Computed values

Calculations on Cd2BVO6 in R3 (on the lattice of Mg2BVO6) with rev-vdW-DF2 yield a calculated direct gap Eg,dir of 2.511 eV.